First-principles data

| Compound | Symmetry | Case | Theory | Remark | Result |
|---|---|---|---|---|---|
| CSi₃ | P-4m2 | +6.75% shear strain between [100] and [001] | DFT-PBEsol | doubtful: it includes the strain energy of another functional's geometry | strain energy per atom 22.47 meV/atom |
| 3C-SiC | F-43m | +4.5% biaxial strain in the (001) plane | Tersoff (force field) | - | strain energy per atom 51.12 meV/atom; average in-plane stress (tensile positive) 16.74 GPa |
| Cd₂MnSeTe₂ | Imm2 | -2% biaxial strain in the (001) plane | MACE-MPA-0 (machine-learned potential) | - | strain energy per atom 3.338 meV/atom; average in-plane stress (tensile positive) -0.813 GPa |
| CdZn₂O₃ | Imm2 | +1% biaxial strain in the (001) plane | DFT-PBEsol | - | strain energy per atom 0.600 meV/atom; average in-plane stress (tensile positive) 0.715 GPa |
| MoSeTe | P-6m2 | -1% biaxial strain in the (0001) plane | DFT (LDA) | - | strain energy per atom 3.044 meV/atom; average in-plane stress (tensile positive) -2.102 GPa |
| YZnGaO₄ | R3m | -1.6% biaxial strain in the (10-10) plane | DFT-PBEsol | - | strain energy per atom 5.113 meV/atom; average in-plane stress (tensile positive) -3.869 GPa |
| ZrMoN₂ | P-6m2 | +1.5% biaxial strain in the (0001) plane, other dimensions held | PET-MAD-S 1.6 (machine-learned potential) | - | strain energy per atom 8.787 meV/atom; average in-plane stress (tensile positive) 8.331 GPa |
| β-cristobalite silica | Fd-3m | -2% biaxial strain in the (110) plane | DFT-PBE | - | strain energy per atom 11.29 meV/atom; average in-plane stress (tensile positive) -5.061 GPa |
| GeSi₃O₈ | P3 | +2% biaxial strain in the (10-10) plane | PET-OMat-S (machine-learned potential) | - | strain energy per atom 6.754 meV/atom; average in-plane stress (tensile positive) 3.250 GPa |
| zinc-blende SnGe | - | -1.5% biaxial strain in the (110) plane, other dimensions held | GFN1-xTB (tight binding) | - | strain energy per atom 5.795 meV/atom; average in-plane stress (tensile positive) -2.307 GPa |
| SnGeO₄ | Cmmm | +0.75% shear strain between [100] and [001] | MACE-MPA-0 (machine-learned potential) | - | strain energy per atom 0.265 meV/atom; shear stress σs 1.024 GPa |
| NaAuF₄ (sodium tetrafluoroaurate) | I4/mcm | +2% biaxial strain in the (110) plane | DFT-PBEsol | - | strain energy per atom 2.594 meV/atom; average in-plane stress (tensile positive) 1.418 GPa |
| CoAl | R-3m | +0.5% biaxial strain in the (0001) plane | PET-OMat-S (machine-learned potential) | - | strain energy per atom 0.529 meV/atom; average in-plane stress (tensile positive) 1.330 GPa |
| Ag₂TaNbO₆ | R3 | +2.4% biaxial strain in the (0001) plane | PET-MAD-S 1.6 (machine-learned potential) | - | strain energy per atom 10.22 meV/atom; average in-plane stress (tensile positive) 5.399 GPa |
| trigonal Te | P3121 | +3% shear strain between [1-100] and [0001] | PET-OMAD-S+D3(BJ) (machine-learned potential) | doubtful: it relaxed to a cell whose proportions differ from the given one's by over 8% | strain energy per atom 2.131 meV/atom; shear stress σs 0.782 GPa |
| Li₃N (lithium nitride) | P6/mmm | +1% biaxial strain in the (0001) plane, other dimensions held | PET-OMAD-S+D3(BJ) (machine-learned potential) | - | strain energy per atom 0.988 meV/atom; average in-plane stress (tensile positive) 1.548 GPa |